Simulation summary

Q: What does PBEsol give for In substituting for Al in 2H-CuAlO2 (P63/mmc) (1 in 18)?
A: The energy of substitution is 4.90 eV.

Q: What does MACE-MPA-0 (machine-learned potential) give for iron replacing indium in Pd3In (Pm-3m) (1 out of 8)?
A: The energy of substitution is 1.47 eV.

Task: estimate the PBEsol result for P substituting for N (site 2 of 7) in YSc5AlN7 (Cm) (1 in 14) (remark: doubtful: it relaxed to a cell whose proportions differ from the given one's by over 8%).
Answer: energy of substitution 2.27 eV

Q: What does MACE-MPA-0 (machine-learned potential) give for sulfur replacing phosphorus (site 1 of 2) in Y5HfP6 (C2/m) (1 out of 18)?
A: The energy of substitution is -1.00 eV.

Q: What does r2SCAN give for cadmium replacing nickel in B20 nickel monosilicide (1 out of 16)?
A: The energy of substitution is 4.40 eV.

Task: estimate the HSE06+D3(BJ) result for bromine replacing sulfur (next to 1 Nb and 2 Ta) in TaNb2WS8 (Pmm2) (1 out of 16) (remark: doubtful: it includes the strain energy of another functional's geometry).
Answer: energy of substitution -0.39 eV

Task: estimate the PBEsol+D3(BJ) result for Cd substituting for Zn in Mg2ZnSb2 (P3m1) (1 in 9) (remark: doubtful: it includes the strain energy of another functional's geometry).
Answer: energy of substitution -0.08 eV

Task: estimate the r2SCAN+D3(BJ) result for arsenic replacing sulfur in MoSCl3 (P-1) (1 out of 8).
Answer: energy of substitution 0.77 eV

Task: estimate the PET-OMat-S (machine-learned potential) result for rhodium replacing strontium in antiferrodistortive strontium titanium oxide (1 out of 8).
Answer: energy of substitution 8.74 eV

Q: What does HSE06 give for Ag substituting for Cu in Zr3PdCu2Al3 (P-62m) (1 in 12)?
A: The energy of substitution is 0.62 eV.

Task: estimate the OFR2 result for a substitutional cobalt dopant in rhombohedral elemental bismuth (1 out of 32) (remark: doubtful: it includes the strain energy of another functional's geometry).
Answer: energy of substitution 2.08 eV

Task: estimate the MACE-MPA-0 (machine-learned potential) result for Cu substituting for Mg in MgSnSb2 (I-42d) (1 in 10).
Answer: energy of substitution 0.90 eV

Q: What does HSE06 give for bismuth replacing tellurium (site 2 of 4) in Ge7SSe2Te4 (Cm) (1 out of 12) (remark: doubtful: it includes the strain energy of another functional's geometry)?
A: The energy of substitution is 1.18 eV.

Q: What does PBEsol give for Al substituting for Fe in Nb2Fe3Co (P63/mmc) (1 in 18)?
A: The energy of substitution is -0.54 eV.

Q: What does PET-OMAD-S (machine-learned potential) give for hafnium replacing titanium (site 2 of 3) in MgTi5Ni6 (C2/m) (1 out of 10)?
A: The energy of substitution is 0.08 eV.

Q: What does LDA give for indium replacing gold in Sc2AuAl3 (R-3m) (1 out of 8) (remark: doubtful: it includes the strain energy of another functional's geometry)?
A: The energy of substitution is 1.39 eV.

Q: What does N12 give for Ga substituting for In (site 1 of 2) in Pd12In3Sn (P4/mmm) (1 in 6) (remark: doubtful: it includes the strain energy of another functional's geometry)?
A: The energy of substitution is -0.08 eV.

Q: What does MS1 give for rhodium replacing aluminum in WAlO4 (C2/m) (1 out of 6) (remark: doubtful: it includes the strain energy of another functional's geometry)?
A: The energy of substitution is 5.68 eV.

Q: What does r2SCAN+SOC give for arsenic replacing germanium (site 5 of 6) in Sn5Ge6Si5 (P1) (1 out of 12) (remark: doubtful: it includes the strain energy of another functional's geometry)?
A: The energy of substitution is 0.32 eV.

Q: What does PBEsol give for selenium replacing arsenic (site 4 of 8) in In3Ga2Al3As8 (Cm) (1 out of 24) (remark: doubtful)?
A: The energy of substitution is 0.06 eV.

Task: estimate the PET-OMat-S (machine-learned potential) result for indium replacing magnesium in SrCa3Mg (Pm-3m) (1 out of 6).
Answer: energy of substitution -1.02 eV

Task: estimate the PBEsol result for thallium replacing indium in Ir5InAl4 (P4/mmm) (1 out of 4).
Answer: energy of substitution 1.28 eV

Task: estimate the r2SCAN result for Co substituting for Pt in BaSrPt (F-43m) (1 in 8).
Answer: energy of substitution 3.75 eV

Task: estimate the SOGGA result for Cl substituting for O (1-fold site) in a sheet of CuSO4 (1 in 16) (remark: not the ground state; doubtful: it includes the strain energy of another functional's geometry).
Answer: energy of substitution 0.95 eV

Q: What does AM05 give for lead replacing gold in Nb3Au2 (I4/mmm) (1 out of 10) (remark: doubtful: it includes the strain energy of another functional's geometry)?
A: The energy of substitution is 1.08 eV.

Q: What does r2SCAN+rVV10 give for Fe substituting for Al (next to 3 C) in Al6C3N2 (R-3m) (1 in 24) (remark: doubtful)?
A: The energy of substitution is 2.23 eV.

Task: estimate the r2SCAN result for tellurium replacing arsenic in chalcopyrite cadmium germanium diarsenide (1 out of 16).
Answer: energy of substitution 0.66 eV

Task: estimate the r2SCAN result for mercury replacing aluminum in Pt2PdAl (P4/mbm) (1 out of 8) (remark: doubtful).
Answer: energy of substitution 2.86 eV

Q: What does PET-OMat-S (machine-learned potential) give for Hf substituting for Zr in Zr2SbP (P63/mmc) (1 in 16)?
A: The energy of substitution is 0.32 eV.

Q: What does PBEsol give for lanthanum replacing barium in cubic double perovskite Ba2CaReO6 (1 out of 8)?
A: The energy of substitution is -0.23 eV.

Task: estimate the r2SCAN+D3(BJ)-ATM+SOC result for gold replacing silver (next to 10 Ag and 2 Pd) in Pd2Ag7 (P-31m) (1 out of 21) (remark: doubtful: it includes the strain energy of another functional's geometry).
Answer: energy of substitution -0.21 eV

Task: estimate the LDA result for O substituting for B in FeNiB (Pnma) (1 in 8) (remark: doubtful: it includes the strain energy of another functional's geometry).
Answer: energy of substitution 0.42 eV